First-principles data

## 2H-germanium, at 1.5 GPa
LDA results
H − H_diamond: 14.10 meV/atom